Ru(0001) with 0.25 ML of O in hcp hollows, (2×2), band of the bend of CH bonded to two C and Ru (the 3rd highest in wavenumber of 7 such; 2 modes per cell) at the reacting site after the step RuCp2 → Ru(C5H5)* + C5H5*, cell covering 1.0 square nanometres / r2SCAN+rVV10 (remark: such values missed their lab check in r2SCAN+rVV10; the product may have lower forms) / mean harmonic wavenumber weighted by IR intensity 1258 cm⁻¹ / vibrational wavenumber in the harmonic approximation with hydrogen exchanged for deuterium 985 cm⁻¹
the reaction TiCl4* + SiI3* → TiCl3* + SiClI3* on Si/Ti-terminated C54-TiSi2(131) (axes a < b < c) / rev-vdW-DF2 (remark: the saddle has no imaginary mode on a rigid slab; close to its periodic image, so may depend on the cell's size; a much lower path may exist; a reactant or product has no intact minimum; further bonds break past the saddle) / d_TS(Ti-Cl), breaking bond 2.60 Å / chlorine-silicon distance in the activated complex (bond being formed) 2.55 Å / Q_ads^TS (Bader, net) -1.56 e / ZPE correction to E_a,fwd -0.02 eV